DFT results

Compound, Symmetry, Functional, Result, experiment
CsRb2CdCl5, I4/mcm, r2SCAN+rVV10 shifted to the HSE06 gap, refractive index at 589 nm (across c) 1.67; refractive index at 589 nm (along c) 1.68, -
rhombohedral PtS2, "R-3m, No. 166", r2SCAN+rVV10 shifted to the HSE06 gap, refractive index at 589 nm (across c) 3.98; refractive index at 589 nm (along c) 3.07, -
C16H26B2N2O8, P1, r2SCAN+rVV10 shifted to the HSE06 gap, refractive index at 589 nm (at 20° from b) 1.56; refractive index at 589 nm (at 41° from c) 1.72; refractive index at 589 nm (at 48° from a) 1.75, -
triclinic CsGdCl4, "P-1, No. 2", r2SCAN+rVV10 shifted to the HSE06 gap, refractive index at 589 nm (at 28° from b) 1.71; refractive index at 589 nm (at 39° from a) 1.73; refractive index at 589 nm (nearly perpendicular to the ab plane) 1.74, -
Ba2Mn(BO3)2, C2/m, r2SCAN+U shifted to the HSE06 gap, refractive index at 589 nm (nearly perpendicular to the ab plane) 1.78; refractive index at 589 nm (at 7° from b) 1.86; refractive index at 589 nm (at 10° from a) 1.87, -
monoclinic Na3ErSb2Te6, "C2/m, No. 12", r2SCAN+rVV10 shifted to the HSE06 gap, refractive index at 589 nm (perpendicular to the ab plane) 3.81; refractive index at 589 nm (along b) 6.88; refractive index at 589 nm (along a) 7.08, -
tetragonal BaYFe2O5, "P4/mmm, No. 123", r2SCAN+U shifted to the HSE06 gap, refractive index at 589 nm (across c) 2.30; refractive index at 589 nm (along c) 0.99, -
rhombohedral Tl4Pm3ErS8, "R-3m, No. 166", r2SCAN+rVV10 shifted to the HSE06 gap, refractive index at 589 nm (across c) 2.75; refractive index at 589 nm (along c) 2.82, -
RbSn2VBr8, P-1, r2SCAN+U+rVV10 shifted to the HSE06 gap, refractive index at 589 nm (at 15° from a) 2.15; refractive index at 589 nm (at 37° from b) 2.15; refractive index at 589 nm (at 24° from c) 2.20, -
monoclinic Cd3(SeO3)2Cl2, "C2/m, No. 12", r2SCAN shifted to the HSE06 gap, refractive index at 589 nm (along b) 1.88; refractive index at 589 nm (perpendicular to the ab plane) 1.90; refractive index at 589 nm (along a) 1.98, -
tetragonal CsK2TeF, "P4/mmm, No. 123", r2SCAN+rVV10 shifted to the HSE06 gap, refractive index at 589 nm (across c) 2.03; refractive index at 589 nm (along c) 2.06, -
orthorhombic SrLaInO4, "Pca2_1, No. 29", r2SCAN shifted to the HSE06 gap, refractive index at 589 nm (along a) 2.00; refractive index at 589 nm (along b) 2.00; refractive index at 589 nm (along c) 1.99, -
monoclinic CsLiCeSe3, "P2_1/m, No. 11", r2SCAN+rVV10 shifted to the HSE06 gap, refractive index at 589 nm (at 27° from a) 2.39; refractive index at 589 nm (at 46° from c) 3.20; refractive index at 589 nm (along b) 3.24, -
rhombohedral RbAgPb2Br6, "R3, No. 146", r2SCAN+rVV10 shifted to the HSE06 gap, refractive index at 589 nm (across c) 2.21; refractive index at 589 nm (along c) 2.20, -
Bi4V2O11, P21/c, r2SCAN shifted to the HSE06 gap, refractive index at 589 nm (at 8° from c) 2.41; refractive index at 589 nm (along b) 2.44; refractive index at 589 nm (nearly perpendicular to the bc plane) 2.45, "Bi2VO5.5 (alloy): refractive index 2.4 (film, at 532 nm)"
monoclinic Cs2CuPuI6, "C2/m, No. 12", r2SCAN+rVV10 shifted to the HSE06 gap, refractive index at 589 nm (nearly perpendicular to the bc plane) 1.99; refractive index at 589 nm (along b) 2.00; refractive index at 589 nm (at 6° from c) 2.08, -